Computed values

## interstitial O2 molecule in amorphous In-Ga-Zn oxide (In:Ga:Zn = 4:1:1), adjacent to a void, where the 0 charge state is a spin-triplet O2 molecule with one O coordinated to Zn at 2.33 Å and the other to no cation
DFT (r2SCAN) results
remark: a learned potential made the glass; not checked against measurements, and a related check on crystals missed; one site in one model
effective correlation energy U: -0.13 eV

## the gas-phase dissociative ionization e⁻ + BCl(NEtMe) → B(NEtMe) + Cl⁺ + 2 e⁻
ωB97M-V//ωB97X-D3(BJ) results
remark: not checked against measurements
thermochemical threshold energy at 0 K: 16.63 eV

## TaC (Fm-3m), O trapped at a vacancy of C
DFT (r2SCAN) results
remark: not checked against measurements
log10 of the vacancies per host atom needed to trap half of the O (100 °C): -68.2
log10 of the vacancies per host atom needed to trap half of the O (400 °C): -37.9
log10 of the vacancies per host atom needed to trap half of the O (800 °C): -23.9

## NaCl-type MgO with 4 Be substituted for Mg per 16 formula units, one special quasirandom structure, stress-free geometry, space group P1, pseudocubic a ≤ b ≤ c, mechanically clamped single domain at 0 K
DFT-PBEsol results
remark: the same calculation in r2SCAN+rVV10 missed its lab check; r2SCAN+rVV10 misses the rise in permittivity seen in real (Be,Mg)O films
lowest principal static permittivity: 9.16
middle principal static permittivity: 9.58
highest principal static permittivity: 12.0

## half-monolayer (2×1) phase of O in triply coordinated sites on Mo(110), C atom (in C8H8O2Ru; bonded to H, 2 C and Ru; one of 2 alike) of reacted tricarbonyl(1,3-cyclohexadiene)ruthenium (split into C8H8O2Ru (on Mo and O) and CO (on Mo)), coverage 0.89 × 10¹⁴ cm⁻²
r2SCAN ΔSCF on r2SCAN+rVV10 geometries results
remark: its lab check passed, but had no case like this; other products may be lower
core-level C 1s binding energy (from the Fermi level, calibrated to one measured line): 283.69 eV

## diffusion of subsurface H toward the Al-terminated Al3Ti(110) surface, from the most stable absorbed state of H at depth 2.15–4.3 Å to that at depth ≤ 2.15 Å, at 1.4 atoms/nm², tunneling ignored
BEEF-vdW + harmonic transition-state theory on rescaled rev-vdW-DF2 geometries and vibrations results
remark: not checked against measurements
log10 of the rate constant in s⁻¹ (200 °C): 10.7
log10 of the rate constant in s⁻¹ (300 °C): 11.1
log10 of the rate constant in s⁻¹ (400 °C): 11.4

## single Si atom adsorbed on clean GaN(10-10)
DFT-PBEsol results
remark: not checked against measurements; the adatom is metastable, as it's lower once it enters or rearranges the surface
adsorption energy from the free atom (negative if bound): -3.684 eV

## Ru(hcp)(0001) / a-Ta2ON, about 10 Å, melt-quenched / Ru(hcp)(0001), lowest total energy among 3 small samples, stack order bottom → top, close-packed rows aligned parallel
DFT-PBEsol results
remark: the same calculation in r2SCAN missed its lab check; a learned potential made the glass
rigid work of separation (at the weakest rigid cut): 3.52 J/m²
relaxed work of separation (at the weakest rigid cut): 2.32 J/m²
rigid work of separation (between the lower Ru and the Ta2ON): 6.46 J/m²
rigid work of separation (between the Ta2ON and the upper Ru): 5.95 J/m²

## β-Si3N4, nitrogen-on-silicon antisite defect, charge +2, spin 1/2, about Cs symmetry, nucleus: Si with 4 N at 1.73 to 1.76 Å, 3.34 Å from the atom with the most spin, mean of 2 alike
hybrid DFT (HSE06) results
net spin on the atom (in its Voronoi cell): 0.000 electrons

## hydroxylated MgO(111), with 13.1 bridging OH per nm², band of the bend of OH bonded to Hf and three Mg (the higher in wavenumber of 2 such; one mode per cell) at the reacting site after the step O-H* + HfCl4 → O-HfCl3* + HCl, 0.9 nm² cell
rev-vdW-DF2 results
remark: such values missed their lab check in r2SCAN+rVV10; the product may have lower forms
harmonic wavenumber: 870 cm-1

## a vacancy of S beside a vacancy of S in the same plane in free-standing monolayer MoSSe (Janus 2H)
hybrid DFT (HSE06) results
remark: a charge is only barely stable
most stable charge with Fermi level in mid gap: 0.00 e
highest stable charge: 1 e
lowest stable charge: -1 e

## adsorbed NH3 layer on the Si-terminated (210) surface of HfSi (lattice constants b < c < a), 1.07 nm² of surface per periodic cell
harmonic free energies on r2SCAN+rVV10//rev-vdW-DF2 results
remark: not checked against measurements; rough, and ignores reactions
equilibrium coverage (200 °C, under 10 Pa of NH3): 2.8 per nm²
equilibrium coverage (300 °C, under 10 Pa of NH3): 0.9 per nm²
equilibrium coverage (400 °C, under 10 Pa of NH3): 0.0 per nm²